r2SCAN+rVV10 predicts that a silicon adatom on tungsten (110) (remark: not checked against measurements) has a ΔE_ads from the free atom (negative = exothermic) of -6.042 eV.
DFT-PBEsol predicts that a single Ru adatom on one pseudomorphic layer of Pd grown on Mo(110) (remark: the same calculation in r2SCAN+rVV10 missed its lab check on metal adatoms; the added element's arrangement is assumed) has a ΔE_ads from the free atom (negative = exothermic) of -4.285 eV.